{"formula": "TaB", "case": "(001) film, about 8 Å thick, with Nb for the outermost Ta", "xc": "BLYP", "E_vac − EF [eV]": 3.21}
{"formula": "hexagonal NbPb2", "sg": "P6222", "case": "Mo_Nb, with 16.7% molybdenum", "xc": "r2SCAN", "DOS near EF (about ±0.4 eV) [states/eV per atom]": 0.581}
{"formula": "hexagonal TiTaSi2 (11-20) surface", "sg": "P-6m2", "case": "film thickness 7.3 Å", "xc": "PBE", "remark": "doubtful: it includes the strain energy of another functional's geometry", "E_surf [J/m²]": 2.00}
{"formula": "Pt3Al", "sg": "P4/mbm", "case": "Zn substituting for Pt (site 1 of 3), 8.33% Zn", "xc": "r2SCAN", "remark": "doubtful: the cells may differ in a second way, such as a distortion that only some of them made, so their differences needn't come from the stated change", "mean dopant-site bond length (CN = 12) [angstrom]": 2.771}
{"formula": "rhombohedral MnFeC2O6", "sg": "R-3", "case": "Ga_C, sublattice concentration 1/8", "xc": "PBEsol", "remark": "not the ground state", "a-axis length [angstrom]": 4.781, "lattice parameter c [angstrom]": 15.14, "mean dopant-site bond length (CN = 3) [angstrom]": 1.769, "volumetric strain based on volume per atom [%]": 2.552}
{"formula": "monoclinic SnSSe", "sg": "C2/m", "case": "freestanding sheet, 1-layer-thick film", "xc": "r2SCAN+D3(BJ)", "conduction band minimum below the vacuum level [eV]": 5.17}
{"formula": "trigonal VSiC2", "sg": "P3m1", "case": "Bi_V (site 2 of 2), with 25% bismuth", "xc": "r2SCAN", "DOS near EF (about ±0.4 eV) [states/eV per atom]": 0.240}
{"formula": "orthorhombic CoFe", "sg": "Cmme", "xc": "PBEsol", "a-axis length [angstrom]": 2.781, "b [angstrom]": 3.954, "lattice parameter c [angstrom]": 7.896, "volumetric mass density [g cm⁻³]": 8.781, "average distance from each atom to its closest neighbor [angstrom]": 2.406, "shortest interatomic contact [angstrom]": 2.406, "lab value": "CoFe (phase not stated): density = 8.3 g/cm³ (Permendur, nominal 50% Co)"}